HSE06 run on Tl3CuO2 [Pnnm] finished: computed lowest direct bandgap = 0.72 eV, computed band gap with SOC = 0.49 eV, computed lowest direct energy gap with spin–orbit effects = 0.60 eV
r2SCAN run on Ba8Zr3Sb4O24 [I4/mmm] finished: hole effective mass in the ab plane = 2.0 m0, c-axis hole mass m_h,c = 34 m0
r²SCAN+rVV10 run on C₂H₉GaN₂ [Cc, #9] finished: energy separation between the two highest valence bands = 0.48 eV
r²SCAN shifted to the HSE06 gap run on ZnNdPO [R3̄m, #166] finished: n(E ⊥ c) at 589 nm = 3.03, RI at 589 nm (along c) = 2.99
r²SCAN+U run on CoGaCr2O6 [R3] finished: stiffness matrix element C15 = 7.3 GPa
r2SCAN run on Ti4GeC2As [P-6m2] finished: stiffness matrix element C11 = 298 GPa, stiffness matrix element C12 = 94.8 GPa, stiffness matrix element C13 = 110 GPa, stiffness matrix element C33 = 320 GPa, stiffness matrix element C44 = 138 GPa
r²SCAN+rVV10 run on C₁₉H₁₉NO [Cc, #9] finished: electron effective mass along a direction 18° from [001] = 2.0 m0, effective mass of electrons along the crystallographic b axis = 2.9 m0, CB effective mass m_e* at 18° from the a* direction = 5.8 m0
r2SCAN run on SnRh₄As₃ [Imm2, #44] finished: number of 4d electrons per rhodium atom in filled states = 8.3, normalized first moment of the occupied Rh 4d projected density of states about E_F = -3.02 eV, number of 5s electrons per tin atom in filled states = 1.4, normalized first moment of the occupied Sn 5s projected density of states about E_F = -7.90 eV, number of 5p electrons per tin atom in filled states = 2.4, normalized first moment of the occupied Sn 5p projected density of states about E_F = -3.55 eV
r2SCAN run on Ta3W3B4 [Amm2] finished: bare plasma frequency ω_pl = 4.55 eV, rms Fermi velocity ⟨v_F²⟩^(1/2) = 5.51 ×10⁵ m/s, electrical resistivity times electron MFP = 13.9 ×10⁻¹⁶ Ω m², min. plasma freq. = 4.10 eV, maximum plasma energy ħω_p = 4.89 eV, resistivity scaling figure of merit ρλ for the best axis = 12.3 ×10⁻¹⁶ Ω m²
r²SCAN+rVV10 run on Fr₃O₄At [Imm2, #44] finished: m_h* (∥ b) = 0.44 m0, hole effective mass along a = 25 m0, c-axis hole mass m_h,c = 44 m0
r²SCAN+rVV10 shifted to the HSE06 gap run on Sr(OH)I·4H2O [P-1] finished: direct-transition absorption onset at α = 1 × 10⁴ cm⁻¹ = 4.70 eV, computed onset energy in excess of the band gap E_g = 0.09 eV, direct-transition absorption onset at α = 10 × 10⁴ cm⁻¹ = 5.78 eV, direct optical absorption coefficient α at λ = 589 nm = 0.00 per μm, ideal solar cell efficiency η (thickness L = 0.5 μm, direct absorption) = 0.0 %
r²SCAN+U run on SnMn₂AcO₆ [P1, #1] finished: hole effective mass at 15° from the normal to the ac plane = 5.4 m0, m_h at 10° to [001] = 6.7 m0, hole effective mass m_h* at 17° from [100] = 9.9 m0